First-principles data

DFT-PBEsol predicts that Sr3Hg2 intermetallic [P4/mbm] (relaxed using the r2SCAN functional) (remark: a lower, magnetic state may exist) has a ⟨vF⟩ of 3.81 ×10⁵ m/s.
hybrid DFT (HSE06) predicts that LuNiGa4 intermetallic [Cmcm] (structure optimized with r2SCAN, axes chosen so that b > c > a) has a ⟨vF⟩ of 8.98 ×10⁵ m/s.
hybrid DFT (HSE06) gives epsilon-SnCu3 [Pmmn] (structure optimized with r2SCAN, axes chosen so that b > c > a) a ⟨vF⟩ of 13.0 ×10⁵ m/s.
DFT (r2SCAN) gives delta-Al3Pd2 (relaxed using the r2SCAN functional) a ⟨vF⟩ of 10.4 ×10⁵ m/s.
r2SCAN with spin–orbit coupling predicts that δ-ZrH2 [Fm-3m] (relaxed using the r2SCAN functional) (remark: the lattice has imaginary phonons at 295 K in one or more functionals) has a ⟨vF⟩ of 2.83 ×10⁵ m/s.
LAK gives L12 Pd3La [Pm-3m] (relaxed using the r2SCAN functional) a ⟨vF⟩ of 8.30 ×10⁵ m/s.
DFT (r2SCAN) gives YNi3Ga2 [P6/mmm] (r2SCAN structure) a ⟨vF⟩ of 4.92 ×10⁵ m/s.
DFT (r2SCAN) gives Ta2Co [I4/mcm] (r2SCAN structure) a ⟨vF⟩ of 3.38 ×10⁵ m/s.
LAK gives SnNb2C MAX phase (relaxed using the r2SCAN functional) a ⟨vF⟩ of 7.20 ×10⁵ m/s.
DFT (r2SCAN) gives CrB-type NiHf (structure optimized with r2SCAN, axes chosen so that b > c > a) a ⟨vF⟩ of 4.38 ×10⁵ m/s.
LAK predicts that C49 TiSi2 (structure optimized with r2SCAN, axes chosen so that b > c > a) has a ⟨vF⟩ of 5.25 ×10⁵ m/s.
DFT (r2SCAN) gives LiSr2Ge3 [Fddd] (r2SCAN structure, axes a < b < c) (remark: its Fermi surface is small, so slight doping could change this greatly) a ⟨vF⟩ of 2.24 ×10⁵ m/s.
LAK predicts that klockmannite CuSe [P63/mmc] (r2SCAN structure) has a ⟨vF⟩ of 5.26 ×10⁵ m/s.
DFT-PBEsol predicts that Nb4CoP (niobium cobalt phosphide) [P4/mcc] (relaxed using the r2SCAN functional) has a ⟨vF⟩ of 2.27 ×10⁵ m/s.
LAK gives LuAg2 intermetallic [I4/mmm] (relaxed using the r2SCAN functional) a ⟨vF⟩ of 8.36 ×10⁵ m/s.
DFT-PBEsol gives Sc2Ru12P7 [P-6] (r2SCAN structure) a ⟨vF⟩ of 2.06 ×10⁵ m/s.
DFT-PBEsol gives MgAl2Si2 (magnesium aluminum silicide) [P-3m1] (relaxed using the r2SCAN functional) a ⟨vF⟩ of 5.65 ×10⁵ m/s.
r2SCAN with spin–orbit coupling predicts that δ-HfN (relaxed using the r2SCAN functional) has a ⟨vF⟩ of 11.7 ×10⁵ m/s.
DFT-PBEsol predicts that TaBe12 intermetallic [I4/mmm] (relaxed using the r2SCAN functional) has a ⟨vF⟩ of 6.92 ×10⁵ m/s.
LAK predicts that Sc3P2 (scandium phosphide) [Pnma] (DFT-r2SCAN optimised structure, b0 < a0 < c0) has a ⟨vF⟩ of 2.50 ×10⁵ m/s.
DFT (r2SCAN) gives WNiP [P-62m] (r2SCAN structure) a ⟨vF⟩ of 2.68 ×10⁵ m/s.
r2SCAN with spin–orbit coupling predicts that BaIr2B2 [I4/mmm] (r2SCAN structure) has a ⟨vF⟩ of 5.73 ×10⁵ m/s.
r2SCAN with spin–orbit coupling gives Os3Sn7 intermetallic [Im-3m] (relaxed using the r2SCAN functional) a ⟨vF⟩ of 2.26 ×10⁵ m/s.
r2SCAN with spin–orbit coupling predicts that ZrSn2 intermetallic [Fddd] (structure optimized with r2SCAN, axes chosen so that c > b > a) has a ⟨vF⟩ of 8.00 ×10⁵ m/s.